[DFT (r2SCAN)] Mg2InCr3S8 (space group R-3m): E_form = -1.2 eV/atom
[DFT-PBE] DyMg7 (space group R-3m): E_form = 0.0 eV/atom
[DFT (r2SCAN)] TlAg4CuSe3 (space group P2): V/N = 21 A^3/atom
[DFT (r2SCAN)] Pd2Zn (space group Pnma): crystal density = 10.75 g/cc, signed distance to the hull of all other phases (positive above) = -22 meV atom⁻¹, cohesive energy (E_coh) = 3.70 eV/atom, DOS at the Fermi level = 0.23 per eV per atom